Computed values

When the neutral V_Ca defect (site 1 of 2) in Ca3MgIn12 (space group P4/mmm) (32-atom host supercell, chemical potentials taken from the elemental phases) is calculated with HSE06 hybrid DFT (remark: doubtful: it includes the strain energy of another functional's geometry), the defect formation energy is 1.77 eV.
We ran HSEsol on the neutral V_Sr defect in Sr2Pd3AgBi4 (space group P-4m2) (supercell size: 30 atoms) and found that its density of states within about 0.4 eV of the Fermi level is 0.409 states/eV per atom.
When the (100) surface plane of GdFe2B2 (space group I4/mmm) (7.2 Å thick layer) is calculated with vdW-DF-cx+U, the net moment is 1.92 μB per atom.
We ran DFT (PBEsol) on the F_O defect (site 5 of 5) in NaTePO5 (space group P-1) (1-in-20 replacement) and found that its substitution energy is 0.98 eV.
We ran r2SCAN meta-GGA on a neutral Rb vacancy in RbMgAuTe2 (space group C2/m) (30-atom cell, from the pure elements) and found that its defect formation energy is 3.24 eV.
We ran HSE06 hybrid DFT on the (010) surface plane of Ba2LaO3 (space group Immm) (10.6 Å thick layer) and found that its work function is 2.46 eV.
We ran HISS on Ta4Nb5 (space group P-3m1) and found that its computed band gap is 0.00 eV.
When the neutral V_P defect in BaIr2BP (space group I4mm) (25-atom host supercell, chemical potentials taken from the elemental phases) is calculated with r2SCAN meta-GGA, the defect formation energy is 2.96 eV.